RPBE ΔSCF on r2SCAN+rVV10 geometries run on adsorbate-free Ir(111), surface Ir atom (bonded to 9 Ir, and to O of the adsorbate; level with the adsorbate-free surface's top heavy atom; one of 2 alike) beside intact adsorbed Si(OEt)4, adsorbed at a surface density of 0.98 × 10¹⁴ per cm² (remark: its lab check passed, but had no case like this) finished: BE(Ir 4f7/2) relative to the Fermi edge with single-line experimental calibration = 60.46 eV, Ir 4f7/2 relative binding energy (substrate line set to zero) = -0.34 eV
RPBE ΔSCF on r2SCAN+rVV10 geometries run on clean IrO2(110) (remark: its lab check passed, but had no case like this; the thin slab distorts; its calibration, in a metal, may not carry over) finished: Ir 4f7/2 core-level binding energy of interior atoms in the bulk, relative to EF and calibrated against one experimental line = 61.86 eV